Computed values

When the Hᵢ defect in molybdenite (molybdenum disulphide) in P6₃/mmc, no. 194 (2H phase, at the experimental lattice parameters, q = +1) is calculated with DFT (r2SCAN) (remark: such values missed their lab check, which had only other elements), the ΔE_B(S 2p) w.r.t. perfect bulk (initial-state approx., 1 atom, 4.3 Å from defect center) is 0.44 eV.